Calculated properties

crystal & space group & case & functional & remark & activation energy for Si-vacancy-mediated diffusion at equilibrium under Ti-rich conditions, referenced to the most stable site [eV] & equilibrium E_a for Si-vacancy-assisted diffusion from the ground-state site, Si-rich [eV] \\
\hline
orthorhombic titanium monosilicide & Pnma & solute Sn atoms, Δμ_i ≤ 0 and vacancy E_f ≥ 0 as the only bounds on the rich limits, no limits from other compounds & RPBE on r²SCAN geometries & the same calculation in r2SCAN missed its lab check & 3.83 & 5.31 \\